With optB86b-vdW, we obtain for hexagonal Al$_{3}$IrMg$_{2}$ [P6$_{3}$/mmc] a DOS near E$_{F}$ (about ±0.4 eV) of 0.403 states/eV per atom.
With LDA, we obtain for orthorhombic IrTiSi [Pnma] a DOS near E$_{F}$ (about ±0.4 eV) of 0.636 states/eV per atom.
With r²SCAN, we obtain for Ti$_{3}$C$_{2}$Ga MAX phase a DOS near E$_{F}$ (about ±0.4 eV) of 0.277 states/eV per atom.
With PBEsol+SOC, we obtain for orthorhombic Ge$_{2}$Sn$_{5}$C [Amm2] a DOS near E$_{F}$ (about ±0.4 eV) of 0.373 states/eV per atom.
Calculations on tetragonal Ru$_{2}$MnTa [P4/mmm] with HSE06 yield a DOS near E$_{F}$ (about ±0.4 eV) of 0.358 states/eV per atom, a degree of spin polarisation around E$_{F}$ of 63.46 % and a largest atomic spin magnetic moment of 4.135 μB.
With LDA, we obtain for orthorhombic Zn$_{2}$Mg$_{3}$Ag [Amm2] a DOS near E$_{F}$ (about ±0.4 eV) of 0.249 states/eV per atom and a mixing energy relative to AgZn$_{5}$ and AgMg$_{5}$ in the P$\bar{6}$2m structure of -25.01 meV atom⁻¹.
With optB86b-vdW, we obtain for trigonal Sn$_{3}$WS$_{6}$Te$_{2}$ [P3m1] (on the lattice of WMo3S6Te2) (remark: doubtful) a DOS near E$_{F}$ (about ±0.4 eV) of 0.313 states/eV per atom.
With optB88-vdW, we obtain for Sn4S5Te3 [P3m1] a DOS near E$_{F}$ (about ±0.4 eV) of 0.385 states/eV per atom.
With r²SCAN, we obtain for orthorhombic AuPtAg$_{10}$ [Fmmm] a DOS near E$_{F}$ (about ±0.4 eV) of 0.264 states/eV per atom.
Calculations on orthorhombic MnNi [Pmmn] with HISS yield a DOS near E$_{F}$ (about ±0.4 eV) of 0.652 states/eV per atom.
Calculations on cubic RuTiSr$_{2}$O$_{6}$ [Fm$\bar{3}$m] with WC yield a DOS near E$_{F}$ (about ±0.4 eV) of 0.264 states/eV per atom, a degree of spin polarisation around E$_{F}$ of -53.88 % and a largest atomic spin magnetic moment of 1.047 μB.
With optB88-vdW, we obtain for cubic IrTi$_{6}$Sb [Pm$\bar{3}$] a DOS near E$_{F}$ (about ±0.4 eV) of 1.293 states/eV per atom, a modulus of rigidity (Hill average) of 33.98 GPa, a modulus of elasticity (Hill average) of 94.37 GPa, a highest Gamma-point phonon wavenumber of the calculated cell of 301.9 cm-1, a ν$_{VRH}$ of 0.389 and a polycrystalline longitudinal elastic wave velocity v$_{l}$ of 4.995 km s⁻¹.
With PBEsol+SOC, we obtain for antiperovskite MgCo$_{3}$C a DOS near E$_{F}$ (about ±0.4 eV) of 0.925 states/eV per atom, a largest atomic spin magnetic moment of 0.372 μB and a maximum absolute local orbital moment of 0.043 μB.
Calculations on triclinic Bi$_{2}$Au$_{6}$In$_{3}$Sb [P1] with PBEsol yield a DOS near E$_{F}$ (about ±0.4 eV) of 0.377 states/eV per atom and a highest Gamma-point phonon wavenumber of the calculated cell of 133.1 cm-1.
With vdW-DF2, we obtain for monoclinic Pt$_{2}$In$_{2}$Hf [C2/m] a DOS near E$_{F}$ (about ±0.4 eV) of 0.408 states/eV per atom.
Calculations on orthorhombic GaInW$_{2}$O$_{8}$ [Imm2] (at 4.5 GPa) with WC yield a DOS near E$_{F}$ (about ±0.4 eV) of 0.440 states/eV per atom.
Calculations on tetragonal Al$_{3}$Ni$_{4}$Nb$_{2}$Ge$_{3}$ [I4/mmm] with r²SCAN yield a DOS near E$_{F}$ (about ±0.4 eV) of 0.319 states/eV per atom.
With PBEsol, we obtain for Ti3MgN2 [P63/mmc] a DOS near E$_{F}$ (about ±0.4 eV) of 0.529 states/eV per atom, a modulus of rigidity (Hill average) of 95.58 GPa, a modulus of elasticity (Hill average) of 233.1 GPa, an elastic stiffness constant C$_{11}$ of 314.3 GPa, an elastic stiffness constant C$_{12}$ of 56.73 GPa and an elastic stiffness constant C$_{13}$ of 70.73 GPa.
Calculations on V4WRu [P4/mmm] with PBEsol yield a DOS near E$_{F}$ (about ±0.4 eV) of 0.704 states/eV per atom and a highest Gamma-point phonon wavenumber of the calculated cell of 339.2 cm-1.
With MS2, we obtain for tetragonal W$_{2}$Ca$_{3}$N$_{6}$ [I4/mmm] (-2.4% biaxial strain in the (001) plane) a DOS near E$_{F}$ (about ±0.4 eV) of 0.097 states/eV per atom.
Experiment gives ZnV2O4 (Fd-3m) an ordered moment of 0.8 μB (for V). With r²SCAN, we obtain for ZnV2O4 [Fd-3m] (remark: not the ground state) a DOS near E$_{F}$ (about ±0.4 eV) of 0.510 states/eV per atom, a degree of spin polarisation around E$_{F}$ of 99.72 % and a largest atomic spin magnetic moment of 1.641 μB.
Calculations on monoclinic Ta$_{5}$Ge [P2/m] with HSE06 yield a DOS near E$_{F}$ (about ±0.4 eV) of 0.562 states/eV per atom.
Calculations on VFe5 [P2/m] with MS-PBEl (remark: doubtful) yield a DOS near E$_{F}$ (about ±0.4 eV) of 0.594 states/eV per atom, a degree of spin polarisation around E$_{F}$ of 11.95 % and a largest atomic spin magnetic moment of 2.403 μB.
Calculations on monoclinic CrVNb$_{4}$C$_{2}$N$_{4}$ [Cm] with PBEsol yield a DOS near E$_{F}$ (about ±0.4 eV) of 0.387 states/eV per atom, a modulus of rigidity (Hill average) of 192.4 GPa, a modulus of elasticity (Hill average) of 481.3 GPa, a highest Gamma-point phonon wavenumber of the calculated cell of 694.7 cm-1, a mixing energy relative to Nb$_{2}$VCN$_{2}$ and Nb$_{2}$CrCN$_{2}$ in the Amm2 structure of -7.740 meV atom⁻¹ and a ν$_{VRH}$ of 0.251.